Simulation summary

HgAl2Te4 in No. 82 (at a pressure of 1 GPa) was studied in HSE, where its computed band-gap energy equals 1.90 eV.

L10 NiCu (biaxially strained by +4.5% in the (100) plane) was studied in r²SCAN, where its computed band-gap energy equals 0.00 eV.

ordered SnS1.5Se0.5 in No. 156 (at a pressure of 4 GPa) was studied in LDA, where its computed band-gap energy equals 0.23 eV.

Bi8Te9 in No. 166 (biaxially strained by -1% in the (0001) plane) was studied in rVV10, where its computed band-gap energy equals 0.00 eV.